Calculated properties

nickel monoaluminide (NiAl) in Pm-3m, no. 221, surface step running in the [010] direction on the (100) facet with aluminum termination, unreconstructed, one layer high, from the vicinal (201) surface with terraces 5.7 Å wide, second lowest-energy edge termination in PBEsol at midway chemical potentials, whose least coordinated atom is Al with 6 neighbours, with 0.5 more Al atoms per period than the crystal and its terraces would have
functional: RPBE on rescaled PBEsol geometries
remark: the same calculation in r2SCAN+rVV10 missed its lab check; the unreconstructed terrace may be unstable against steps
step energy per repeat unit at the midpoint of the pure-element chemical potential limits: 623 meV
ledge energy per unit length at the centre of the chemical potential window set by the pure elements: 213.5 meV/Å
E_step per period (Ni-rich, μ_Ni = μ of pure Ni): 945 meV
E_step per period (Al-rich, μ_Al = μ of pure Al): 301 meV